DFT results

YNbO4 (P21), neutral O vacancy (site 1 of 4), 24-atom cell, from the pure elements by r2SCAN (remark: doubtful: it includes the strain energy of another functional's geometry) => formation energy 5.56 eV
δ-molybdenum mononitride (P63mc), neutral Mo-site vacancy (VMo) (site 2 of 2), 32-atom simulation cell, Mo-rich chemical potentials by revPBE (remark: doubtful: it includes the strain energy of another functional's geometry) => formation energy 0.83 eV
ordered Sb2S1.5Se1.5 (Pm), neutral Sb-site vacancy (VSb) (next to 3 S and 3 Se), 40-atom host supercell, chemical potentials taken from the elemental phases by r²SCAN+rVV10 (remark: doubtful: it includes the strain energy of another functional's geometry) => formation energy 2.64 eV
MnCrO4 (Cmmm), neutral Cr-site vacancy (VCr), 24-atom host supercell, chemical potentials taken from the elemental phases by PBE => formation energy 6.62 eV
K6MgO4 (P63mc), neutral Li interstitial, 44-atom cell, from the pure elements by r2SCAN => formation energy 1.26 eV
ordered Mg0.5Cd0.5Te (P3m1), neutral Mg-site vacancy (VMg), 36-atom host supercell, chemical potentials taken from the elemental phases by PET-OMat-S (machine-learned potential) => formation energy 3.13 eV
MoHfSe3Te (P3m1), neutral Te on the Hf site (TeHf), 24-atom host supercell, chemical potentials taken from the elemental phases by rev-vdW-DF2 => formation energy 3.45 eV
scandium tantalate (ScTaO4) (Cmmm), neutral Sc on the Ta site (ScTa), 24-atom host supercell, chemical potentials taken from the elemental phases by LAK (remark: doubtful: it includes the strain energy of another functional's geometry) => formation energy 3.90 eV
B2 AuMg (Pm-3m), neutral Mg vacancy, 32-atom cell, Au-rich by MACE-MPA-0 (machine-learned potential) => formation energy 0.51 eV
ordered W0.75Mo0.25S2 (Pmm2), neutral W-site vacancy (VW) (site 3 of 3), 24-atom host supercell, chemical potentials taken from the elemental phases by PBE (remark: doubtful: it includes the strain energy of another functional's geometry) => formation energy 6.21 eV
Ge7C (P3m1), neutral Ge-site vacancy (VGe) (site 5 of 7), 32-atom simulation cell, Ge-rich chemical potentials by MACE-MPA-0 (machine-learned potential) => formation energy 1.38 eV
Al8CuPtW2 (P4/mmm), neutral W-site vacancy (VW) (next to 8 Al and 2 Pt), 24-atom host supercell, chemical potentials taken from the elemental phases by PBEsol => formation energy 2.28 eV
SnSiGe2 (P1), neutral Si vacancy (site 3 of 3), 24-atom cell, from the pure elements by rev-vdW-DF2 (remark: doubtful) => formation energy 0.84 eV
ThCr2Si2-type Ru2BaAs2 (I4/mmm), neutral Ru-site vacancy (VRu), 25-atom host supercell, chemical potentials taken from the elemental phases by PBE => formation energy 1.04 eV
CoRu2Mo (P4/mmm), neutral Mo-site vacancy (VMo), 32-atom host supercell, chemical potentials taken from the elemental phases by PET-OMat-S (machine-learned potential) => formation energy 2.95 eV
AlGaS3 (P-1), neutral S interstitial (S_i), 30-atom host supercell, chemical potentials taken from the elemental phases by PBE (remark: doubtful: it includes the strain energy of another functional's geometry) => formation energy 2.13 eV
SnSi5Ge6 (Pmm2), neutral Si interstitial (Si_i), 24-atom host supercell, chemical potentials taken from the elemental phases by RPBE (remark: doubtful) => formation energy 3.13 eV
Ti2NO (R-3m), neutral N-site vacancy (VN), 28-atom host supercell, chemical potentials taken from the elemental phases by PBEsol => formation energy 3.93 eV
WSeTe (P-6m2), neutral Se on the W site (SeW) (next to 6 Se), 24-atom host supercell, chemical potentials taken from the elemental phases by LDA (remark: doubtful: it includes the strain energy of another functional's geometry) => formation energy 3.99 eV
Ge2BiSb3Te8 (P1), neutral Bi on the Sb site (BiSb) (next to 3 Sb and 3 Te), 28-atom host supercell, chemical potentials taken from the elemental phases by SevenNet-l3i5 (machine-learned potential) => formation energy -0.14 eV
ordered Hf0.5Ti0.5O2 (P21), neutral Hf-site vacancy (VHf), 24-atom host supercell, chemical potentials taken from the elemental phases by r²SCAN+rVV10 (remark: doubtful: it includes the strain energy of another functional's geometry) => formation energy 17.54 eV
Al2GaIn2As5 (Cm), neutral Al on the As site (AlAs) (next to 4 In), 30-atom host supercell, chemical potentials taken from the elemental phases by PBEsol (remark: doubtful) => formation energy 2.12 eV
ordered Hf0.8Ti0.2S2 (P-1), neutral S-site vacancy (VS) (site 2 of 5), 30-atom host supercell, chemical potentials taken from the elemental phases by PBE+D3(BJ) => formation energy 3.69 eV
romarchite (tin monoxide), neutral Sn-site vacancy (VSn), (001) biaxial strain ε = -0.75%, 32-atom cell, O-rich limit by PBE+D3(BJ) => formation energy -0.57 eV